First-principles data

tetragonal ZrHf2CN2 (I4/mmm) by DFT-PBE -> density of states within about 0.2 eV of the Fermi energy 0.246 states/eV per atom
monoclinic SbGaAl2N4 (Pm) by MACE-MPA-0 (machine-learned potential) -> compression modulus 128 GPa